DFT results

Within HSE, substitutional Sc on the Si site in 4H-silicon carbide (4H polytype, charge 0, spin 1/2, on the quasi-cubic site of Si, about Cs symmetry, nucleus: Sc with 4 C at 2.10 to 2.16 Å, part of the defect, 2.16 Å from the atom with the most spin) (remark: not checked against measurements) is found to have a ⁴⁵Sc quadrupolar coupling constant C_Q of -15.3 MHz and an asymmetry parameter η of 0.63.